Computed values

Calculations on aqueous-phase Si–Cl bond scission in SiCl3-Cl by water (aided by HF) (3 further explicit waters, etchant at 1 mol/L, associative path) with LC-ωPBE-D3(BJ)/SMD//B3LYP-D4 (remark: this method missed its lab check) yield a ΔG(separated reactants → reactant complex) at 25 °C of 35.5 kJ/mol, a Gibbs energy of activation for TS1 measured from the separated reactants (Si-F formation and H transfer, 25 °C) of 57.5 kJ/mol, a Gibbs free energy of the first intermediate (adduct) relative to the separated reactants at 25 °C of 4.2 kJ/mol, a G_rel(TS2) at 25 °C (Si–O bond making, isolated reactants = 0) of 25.4 kJ/mol, a ΔG of the second intermediate vs. separated reactants (adduct, 25 °C) of 4.5 kJ/mol and a Gibbs energy ΔG at 25 °C of the third TS referenced to the separated reactants (Si–F bond rupture accompanied by 2 hydrogen transfers) of 60.3 kJ/mol.
Calculations on the aqueous cleavage of the Si-N bond of Si(NHSiH3)2(NH2)-NHSiH3 (a cluster model of silicon nitride) by water (helped by H3PO4) (3 further explicit waters, etchant at 1 mol/L, associative path) with ωB97M-V/C-PCM//B3LYP-D4 (remark: this method missed its lab check) yield a ΔG(separated reactants → reactant complex) at 25 °C of 3.8 kJ/mol, a G_rel of the 1st TS (forming Si–O bond, 25 °C, zero at separated reactants) of 41.7 kJ/mol, a Gibbs free energy of the first intermediate (adduct) relative to the separated reactants at 25 °C of 26.1 kJ/mol, a free energy at 25 °C of the second activated complex (2 hydrogen transfers) relative to the sum of the individual reactant free energies of 43.2 kJ/mol, a ΔG of the second intermediate vs. separated reactants (adduct, 25 °C) of 4.4 kJ/mol and a TS3 free energy vs. free reactants (Si-N bond rupture, 25 °C) of 6.3 kJ/mol.
With ωB97M-V/C-PCM//B3LYP-D4, we obtain for the breaking of the Si-N bond by F⁻(aq) in silicon nitride modeled as the cluster SiF3-NHSiH3 (no further explicit waters, etchant at 1 mol/L, associative path) (remark: this method missed its lab check; with so few waters the separated reactants lie too high, so the etchant seems too reactive) a ΔG(separated reactants → reactant complex) at 25 °C of -23.6 kJ/mol, a G_rel of the 1st TS (forming Si–F bond, 25 °C, zero at separated reactants) of -10.0 kJ/mol, a free energy ΔG of the reaction intermediate referenced to infinitely separated reactants (adduct, 25 °C) of -116.1 kJ/mol and a ΔG(separated reactants → product complex) at 25 °C of 99.9 kJ/mol.
With LC-ωPBE-D3(BJ)/SMD//B3LYP-D4, we obtain for the aqueous cleavage of the Ti-N bond of Ti(NH2)3-NHTi(NH2)3 (a cluster model of a nitrogen-rich nitride of Ti) by OH⁻ (3 further explicit waters, etchant at 1 mol/L, hydrolysis) (remark: this method missed its lab check; includes the metal's uptake of water; the metal may hold too few waters; forms with a further bridge, which can be much lower, were left out) a ΔG(separated reactants → reactant complex) at 25 °C of -328.6 kJ/mol, an activation free energy ΔG‡ for breaking the Ti-N bond at 25 °C (referenced to infinitely separated reactants) of -300.2 kJ/mol and a ΔG(separated reactants → product complex) at 25 °C of -314.9 kJ/mol.
With ωB97M-V/SMD//B3LYP-D4, we obtain for the reaction in which HOCl oxidises the Ge–Ge bond of the germanium model fragment Ge(GeH3)(OH)2-GeH3 in an aqueous medium (3 further explicit waters, etchant at 1 mol/L, multistep oxidation) (remark: this method missed its lab check) a ΔG(separated reactants → reactant complex) at 25 °C of 14.2 kJ/mol, a G_rel of the 1st TS (Ge–O formation with 3-fold H transfer, 25 °C, separated reactants as reference) of 75.5 kJ/mol, a free energy ΔG of the reaction intermediate referenced to infinitely separated reactants (adduct, 25 °C) of 20.6 kJ/mol, a Gibbs energy of the second transition state relative to the separated reactants (Ge-O forms, Ge-Ge breaks and O-Cl breaks, 25 °C) of 103.8 kJ/mol and a ΔG(separated reactants → product complex) at 25 °C of -296.3 kJ/mol.
With ωB97M-V/C-PCM//B3LYP-D4, we obtain for Si–C bond cleavage in the SiC or SiCO cluster model SiF3-CH2SiH3 by HF2⁻ in aqueous solution (3 further explicit waters, etchant at 1 mol/L, associative path) (remark: this method missed its lab check) a ΔG(separated reactants → reactant complex) at 25 °C of 31.1 kJ/mol, a G_rel of the 1st TS (forming Si–F bond, 25 °C, zero at separated reactants) of 34.0 kJ/mol, a Gibbs free energy of the first intermediate (adduct) relative to the separated reactants at 25 °C of 4.7 kJ/mol, a Gibbs free energy ΔG at 25 °C of the second transition state, in which the Si–F bond forms and hydrogen is transferred, referenced to infinitely separated reactants of 30.3 kJ/mol, a ΔG of the second intermediate vs. separated reactants (adduct, 25 °C) of 30.3 kJ/mol and a Gibbs energy of the third transition state relative to the separated reactants (Si-C breaks and 3 H transfers, 25 °C) of 112.0 kJ/mol.
With ωB97M-V/SMD//B3LYP-D4, we obtain for the aqueous cleavage of the Si-H bond of SiH(SiH3)2-H (a cluster model of silicon) by water (3 further explicit waters, in pure water, associative path) (remark: this method missed its lab check) a ΔG(separated reactants → reactant complex) at 25 °C of 22.4 kJ/mol, a free energy ΔG of the reaction intermediate referenced to infinitely separated reactants (adduct, 25 °C) of 123.6 kJ/mol, a Gibbs free energy of TS2 (Si–H cleavage and 2 H transfers) relative to the separated reactants at 25 °C of 127.8 kJ/mol and a ΔG(separated reactants → product complex) at 25 °C of -23.2 kJ/mol.
Calculations on the attack of H3PO4(aq) that breaks the Si–N bond of Si(NH2)F2-NH2 (a cluster representing silicon nitride) (3 further explicit waters, etchant at 1 mol/L, associative path) with ωB97M-V/SMD//B3LYP-D4 (remark: this method missed its lab check) yield a ΔG(separated reactants → reactant complex) at 25 °C of 21.9 kJ/mol, a Gibbs energy of activation for TS1 measured from the separated reactants (Si-O formation and H transfer, 25 °C) of 28.4 kJ/mol, a Gibbs free energy of the first intermediate (adduct) relative to the separated reactants at 25 °C of 25.7 kJ/mol, a ΔG of the second intermediate vs. separated reactants (adduct, 25 °C) of -31.0 kJ/mol, a relative Gibbs energy of intermediate 3 (adduct, 25 °C, separated reactants = 0) of -34.9 kJ/mol and a relative Gibbs energy of the third transition state (hydrogen transfer, 25 °C, separated reactants = 0) of -12.9 kJ/mol.
With ωB97M-V/SMD//B3LYP-D4, we obtain for the aqueous oxidation of the Si-H bond of SiH(SiH3)2-H (a cluster model of silicon) by H2O2 with H3O⁺ (3 further explicit waters, etchant at 1 mol/L, its parts already together, one-step oxidation) (remark: this method missed its lab check) a ΔG(separated reactants → reactant complex) at 25 °C of 21.3 kJ/mol and a ΔG(separated reactants → product complex) at 25 °C of -390.3 kJ/mol.
Calculations on Si–H bond cleavage in the silicon cluster model SiH(SiH3)2-H by OH⁻ in aqueous solution (4 further explicit waters, etchant at 1 mol/L, associative path) with LC-ωPBE-D3(BJ)/SMD//B3LYP-D4 (remark: this method missed its lab check) yield a ΔG(separated reactants → reactant complex) at 25 °C of 29.6 kJ/mol, a G_rel of the 1st TS (forming Si–O bond, 25 °C, zero at separated reactants) of 51.3 kJ/mol, a Gibbs free energy of the first intermediate (adduct) relative to the separated reactants at 25 °C of 44.4 kJ/mol, a ΔG(isolated reactants → transition state 2) for cleavage of the Si–H bond at 25 °C of 75.2 kJ/mol, a Gibbs free energy of the second intermediate (bond cleaved, new group on the central atom) relative to the separated reactants at 25 °C of 66.2 kJ/mol and a ΔG(separated reactants → product complex) at 25 °C of -50.9 kJ/mol.
Calculations on the cleavage of the Ge–O bond by aqueous HF2⁻ in the Ge(OH)3-OGeH3 cluster model of GeO2 (3 further explicit waters, etchant at 1 mol/L, associative path) with LC-ωPBE-D3(BJ)/SMD//B3LYP-D4 (remark: this method missed its lab check) yield a ΔG(separated reactants → reactant complex) at 25 °C of 18.0 kJ/mol, a G_rel of the 1st TS (forming Ge–F bond, 25 °C, zero at separated reactants) of 46.2 kJ/mol, a Gibbs free energy of the first intermediate (adduct) relative to the separated reactants at 25 °C of 17.7 kJ/mol, a relative Gibbs energy of TS2 (hydrogen transfer, 25 °C, separated reactants as zero) of 32.2 kJ/mol, a ΔG of the second intermediate vs. separated reactants (adduct, 25 °C) of 16.3 kJ/mol and a TS3 free energy vs. free reactants (Ge-O bond rupture, 25 °C) of 28.6 kJ/mol.
With LC-ωPBE-D3(BJ)/SMD//B3LYP-D4, we obtain for Si–C bond cleavage in the SiC or SiCO cluster model Si(CH2SiH3)F2-CH2SiH3 by OH⁻ in aqueous solution (3 further explicit waters, etchant at 1 mol/L, associative path) (remark: this method missed its lab check) a ΔG(separated reactants → reactant complex) at 25 °C of 31.9 kJ/mol, a Gibbs energy of activation for TS1 measured from the separated reactants (Si-O formation and H transfer, 25 °C) of 47.2 kJ/mol, a free energy ΔG of the reaction intermediate referenced to infinitely separated reactants (adduct, 25 °C) of -18.6 kJ/mol, a G(TS2) − ΣG(isolated reactants) for Si–C bond breaking with H transfer at 25 °C of 111.7 kJ/mol and a ΔG(separated reactants → product complex) at 25 °C of -96.6 kJ/mol.
With ωB97M-V/C-PCM//B3LYP-D4, we obtain for the oxidation of the germanium–hydrogen bond of GeH3-H with H2O2 in aqueous medium (3 further explicit waters, etchant at 1 mol/L, one-step oxidation) (remark: this method missed its lab check) a ΔG(separated reactants → reactant complex) at 25 °C of 35.1 kJ/mol and a ΔG(separated reactants → product complex) at 25 °C of -339.7 kJ/mol.
With PBE0-D3(BJ)/SMD//B3LYP-D4, we obtain for aqueous-phase silicon–nitrogen bond hydrolysis assisted by H3PO4 in silicon nitride modeled as the Si(NH2)2(OH)-NHSiH3 cluster (3 further explicit waters, etchant at 1 mol/L, associative path) (remark: this method missed its lab check) a ΔG(separated reactants → reactant complex) at 25 °C of -21.4 kJ/mol, a Gibbs free energy of the first intermediate (adduct) relative to the separated reactants at 25 °C of -46.7 kJ/mol, a free energy at 25 °C of the second activated complex (2 hydrogen transfers) relative to the sum of the individual reactant free energies of -35.2 kJ/mol, a ΔG of the second intermediate vs. separated reactants (adduct, 25 °C) of -63.9 kJ/mol, a Gibbs free energy of TS3 (Si-O bond formation) relative to the separated reactants at 25 °C of -25.7 kJ/mol and a relative Gibbs energy of intermediate 3 (adduct, 25 °C, separated reactants = 0) of -39.2 kJ/mol.
With PBE0-D3(BJ)/SMD//B3LYP-D4, we obtain for the aqueous cleavage of the Si-H bond of Si(OSiH3)2(SiH3)-H (a cluster model of silicon's native oxide) by water (3 further explicit waters, in pure water, associative path) (remark: this method missed its lab check) a ΔG(separated reactants → reactant complex) at 25 °C of 27.1 kJ/mol, a G_rel of the 1st TS (Si–O formation with 2-fold H transfer, 25 °C, separated reactants as reference) of 81.3 kJ/mol, a free energy ΔG of the reaction intermediate referenced to infinitely separated reactants (adduct, 25 °C) of 70.0 kJ/mol, a Gibbs free energy of TS2 (Si–H cleavage and 2 H transfers) relative to the separated reactants at 25 °C of 86.7 kJ/mol and a ΔG(separated reactants → product complex) at 25 °C of -71.8 kJ/mol.
With r2SCAN-D4/SMD//B3LYP-D4, we obtain for the oxidation of the Si–H bond in the silicon cluster model Si(SiH3)3–H by aqueous H2O2 (3 further explicit waters, etchant at 1 mol/L, multistep oxidation) (remark: this method missed its lab check) a ΔG(separated reactants → reactant complex) at 25 °C of 29.4 kJ/mol, a G_rel of the 1st TS (Si–O formation with 2-fold H transfer, 25 °C, separated reactants as reference) of 98.0 kJ/mol, a free energy ΔG of the reaction intermediate referenced to infinitely separated reactants (adduct, 25 °C) of 96.2 kJ/mol, a ΔG(TS2) vs. separated reactants (H–O forming, Si–H and O–O breaking, 25 °C) of 112.8 kJ/mol and a ΔG(separated reactants → product complex) at 25 °C of -377.7 kJ/mol.